{"compound": "triclinic Al11O15N", "space_group": "P1, No. 1", "method": "DFT-r2SCAN", "C11 [GPa]": 415, "C12 [GPa]": 67.9, "C13 [GPa]": 170, "C22 [GPa]": 445, "C23 [GPa]": 163, "C33 [GPa]": 321}